Computed values

formula; system; method; remark; result
gaseous SnMe2(OPh); name: dimethyl(phenoxo)tin; ωB97M-V//ωB97X-D3(BJ); not checked against measurements; adiabatic ionization energy (AIE) including structural rearrangement of the cation 6.52 eV
InP; Mg_i migration, path: the lowest for long-range travel, charge +2; r2SCAN; this method missed its lab check; "lowest principal value of the migration dipole tensor, P_saddle − ⟨P_ground⟩ with the ground state averaged over its orientations (positive when it dilates the lattice) -1.2 eV; middle eigenvalue of ΔP = P_saddle − ⟨P_ground state⟩, with ⟨ ⟩ the average over orientations (positive for lattice expansion) 1.8 eV; highest principal value of the activation elastic dipole tensor (saddle point minus orientation-averaged ground state, positive for expansion) 1.8 eV"
gas-phase reaction Ti(nPr)Cl3 → TiHCl3 + propene; -; CCSD(T)//PBE0-D3(BJ); "not checked against measurements; the saddle lies below the separated products"; enthalpy of activation at 298 K (one step) 124.6 kJ mol⁻¹
uncovered (111) face of copper; C atom (bonded to 2 H, C and Si) of intact adsorbed Si(nPr)(OMe)3, adsorbate coverage of 0.67 per nm²; r2SCAN ΔSCF on r2SCAN+rVV10 geometries; not checked against measurements; initial-state part of the C 1s shift (relative to C bonded to 2 H, C and Si in gaseous Si(nPr)(OMe)3, after adding the adsorbate-free surface's work function) 1.45 eV